| crystal | case | functional | remark | d_min(F_ads-Zr_surf) [Å] | largest change in C-F bond length on adsorption [Å] | largest change in C-H bond length on adsorption [Å] |
|---|---|---|---|---|---|---|
| fluorinated m-ZrO₂(1̄11) (18.0 F/nm²) with adsorbed CHF₃ | coverage 0.75 × 10¹⁴ cm⁻², molecular state | r2SCAN+rVV10 | the surface is metastable, as it has a lower form | 2.61 | 0.052 | -0.003 |